Computed values

the yttrium copper manganese telluride YCuMnTe3 in Cmcm was studied in r2SCAN+rVV10 (remark: doubtful: it includes the strain energy of another functional's geometry), where its formation energy equals -0.83 eV/atom.
A neutral Se antisite on the Te site in Zr3SSe4Te in P3m1 (36-atom supercell) was studied in r2SCAN+D3(BJ) (remark: doubtful: the average over energy may be far from the value at the Fermi level itself, and can even change the other way), where its density of states within about 0.4 eV of the Fermi level equals 0.123 states/eV per atom.